Rb2NaZnF6 in I4/mmm, on the lattice of K2NaZnF6 | DFT-r2SCAN (remark: doubtful: the average over energy may be far from the value at the Fermi level itself, and can even change the other way) | electronic DOS in a window of about ±0.2 eV centered on the Fermi energy 0.842 states/eV per atom
MgHg₅Se₄Te₂ in P3m1, +2% (0001) biaxial strain | DFT-r2SCAN (remark: without LO-TO splitting) | ω_max(Γ) 237 cm⁻¹
Mo2Ru3Ni in P-6m2 | HSEsol | lowest ω_opt(Γ) (< 0 if imaginary) 59.53 cm⁻¹
Sr3CaSb4N4 in Cm | optB86b-vdW (remark: doubtful: it includes the strain energy of another functional's geometry) | ΔHf -0.62 eV/atom
ordered Mg₀.₇₅Cd₀.₂₅Te₀.₂₅S₀.₇₅ in R3m | DFT-r2SCAN | cell volume per atom 25.7 A^3/atom
Cu₃Te₂ in P4mm, in the unit cell of Ag₃Te₂ | HSEsol+SOC (remark: doubtful: a control may not isolate what it is meant to, or may not be quite as described) | electronic DOS in a window of about ±0.2 eV centered on the Fermi energy 0.346 states/eV per atom
Au₃Sn₆BiSb₂ in C2/m | HISS | electronic DOS in a window of about ±0.4 eV centered on the Fermi energy 0.375 states/eV per atom | energy of mixing ΔE_mix (reference states: AuSn₂Sb and AuSn₂Bi, both in space group R3̄m) 0.438 meV atom⁻¹
NaLa₂TaS₅O in P1 | DFT-r2SCAN | ΔHf -2.10 eV/atom
TaW6 in R-3m | HSE12s (remark: without LO-TO splitting) | ω_max(Γ) 209 cm⁻¹
RbKPdBr4 in Pmmm, +3.38% shear strain between [001] and [100] | DFT-r2SCAN | mean NN distance 2.737 angstrom | shortest Rb nearest-neighbour distance 3.476 angstrom | longest Rb–neighbour distance in the first coordination sphere 3.548 angstrom
Hf₃Zr₃C in P1 | DFT (LDA) | electronic DOS in a window of about ±0.4 eV centered on the Fermi energy 0.957 states/eV per atom
TiGe₃C₄ in P3m1 | HISS | computed E_gap 1.61 eV
ordered ZrTa₀.₅Nb₀.₅Ge in Immm, (001) plane strained biaxially by +3%, remaining dimensions unchanged | DFT-HSE06 | electronic DOS in a window of about ±0.2 eV centered on the Fermi energy 0.376 states/eV per atom | total energy per atom referenced to zero strain 36.61 meV atom⁻¹ | half-trace of the in-plane stress tensor (compression negative) 9.841 GPa
Ti₃Pt₄ in I4/mmm | DFT-PBEsol | electronic DOS in a window of about ±0.2 eV centered on the Fermi energy 0.789 states/eV per atom | GH 59.30 GPa | VRH Young's modulus 161.6 GPa | elastic modulus C11 223.2 GPa | elastic modulus C12 197.9 GPa | elastic modulus C13 152.4 GPa
La₂Zr₂O₅Te₂ in I4/mmm, P = 6 GPa | r2SCANh+SOC | computed E_gap 1.33 eV
BaZnCdO₃ in Imm2 | DFT-PBEsol (remark: doubtful) | static k value 43.6
AsS₂ in C2/m | PET-OMat-S+D3(BJ) (machine-learned potential) (remark: without LO-TO splitting) | ω_max(Γ) 488 cm⁻¹
TiNbC₂ in P6̄m2 | DFT-PBEsol | ΔHf -0.56 eV/atom
Cs₂CaICl₃ in Immm | DFT-HSE06 (remark: doubtful) | reciprocal of the direction-averaged inverse hole effective mass 1.771 m_e
LaCuS₂ in Pmma | DFT-HSE06 (remark: without LO-TO splitting) | ω_max(Γ) 391 cm⁻¹
Sc₂SnGeO₇ in Cm | DFT-PBEsol | conduction-band effective mass 0.51 m_e
PbCd₃S₄ in Cm, +1% (100) biaxial strain | DFT-HSE06 (remark: without LO-TO splitting) | ω_max(Γ) 303 cm⁻¹
Ca₂MoO₅ in C2 | DFT-PBEsol | static k value 10.3
K₂HfNbO₆ in Fm3̄m | DFT-r2SCAN | electronic DOS in a window of about ±0.2 eV centered on the Fermi energy 0.521 states/eV per atom